1. BaSrPt in I4mm, keeping the BaSrCu lattice: r²SCAN (remark: doubtful) phonon-limited resistivity at 300 K 62.2 μΩ cm
2. ZnPd2Cu in Fm-3m: LDA energy of formation -0.40 eV/atom
3. LiZrPdAl in F4̄3m: r²SCAN calculated band gap 0.95 eV
4. arsenopyrite (iron arsenide sulfide), under an applied pressure of 4.5 GPa: HSE06 calculated band gap 1.48 eV; vs observed: FeAsS (P21/c) at ambient pressure: band gap 0.78 eV
5. Ba2Sb2O7 in C2/m: PBEsol bulk modulus 64 GPa
6. ordered Ti₂Ge₀.₅Si₀.₅ in I422: HSE12 density of states within about 0.2 eV of the Fermi level 0.328 states/eV per atom
7. LaCr₂Si₂C in P4/mmm, -1% uniaxial deformation along [001]: r²SCAN density of states within about 0.2 eV of the Fermi level 0.556 states/eV per atom, energy relative to the unstrained cell 1.179 meV/atom, uniaxial stress, positive in tension -2.693 GPa
8. In₅Sn in Cmmm: MACE-MPA-0 (machine-learned potential) (remark: doubtful: it relaxed to a cell whose proportions differ from the given one's by over 8%) shear modulus (Hill average) 3.65 GPa, Young's modulus (Hill average) 10.54 GPa, Poisson's ratio (Hill average) 0.444, longitudinal speed of sound in a polycrystal 2.271 km/s, transverse speed of sound in a polycrystal 0.721 km/s, elastic Debye temperature 81.18 K
9. TaInS₂ in P6̄m2, +2.4% uniaxial deformation along [0001]: HSEsol calculated band gap 0.00 eV
10. BaZnAsH in P4/nmm: HSE06 lowest optical phonon at the zone centre (negative if imaginary) 70.34 cm⁻¹
11. Ti4S5 in I4/m: LDA energy of formation -1.66 eV/atom
12. NaSc₂BiO₆ in R3, under an applied pressure of 4 GPa: revPBE0+SOC lowest optical phonon at the zone centre (negative if imaginary) 150.5 cm⁻¹
13. Ba₂BeN₂ in I4/mmm, +0.75% uniaxial deformation along [100]: evGW0@r2SCAN calculated smallest direct gap 1.752 eV
14. InMgBi in F4̄3m, under an applied pressure of 3 GPa: PET-OMAD-S (machine-learned potential) volume 28.2 Å³/atom
15. K₂Na₂SiCN₄ in Cm: HSE06 (remark: doubtful: it includes the strain energy of another functional's geometry) energy of mixing from K4SiCN4 and Na4SiCN4 in the C2/m structure 45.38 meV/atom
16. Zn₄Pt₂InAl in P6̄m2: PET-OMAD-S (machine-learned potential) lowest optical phonon at the zone centre (negative if imaginary) 29.87 cm⁻¹